First-principles data

When P21/m MoTe2(001) on P63mc AlN(11-20), fit 3 is calculated with r2SCAN+rVV10, the shortest distance across is 2.96 Å and the interface dipole is -0.269 eV. We ran r2SCAN+rVV10 on a MoSi2(001)/MnO(100) stack and found that its shortest distance across is 1.83 Å and its interface dipole is 2.73 eV. When a Hf(10-10)/hexagonal GaN(10-10) stack is calculated with r2SCAN+rVV10, the shortest distance across is 2.01 Å and the interface dipole is -0.406 eV. We ran r2SCAN+rVV10 on a NbC(100)/AlN(10-10) stack and found that its shortest distance across is 2.27 Å and its interface dipole is -0.454 eV. We ran r2SCAN+rVV10 on an IrO2(100)/NaO(10-10) stack and found that its shortest distance across is 1.94 Å and its interface dipole is 3.90 eV. We ran r2SCAN+rVV10 on Fm-3m Au(100) on I41/a BaWO4(001) and found that its shortest distance across is 2.58 Å and its interface dipole is 0.848 eV. We ran r2SCAN+rVV10 on P63/mmc Ti(10-11) on Fm-3m Li2O(111) and found that its shortest distance across is 1.91 Å and its interface dipole is 3.27 eV. When Pnma PdSi(101) on Fm-3m NaI(110), fit 2 is calculated with r2SCAN+rVV10, the shortest distance across is 2.85 Å and the interface dipole is 1.05 eV.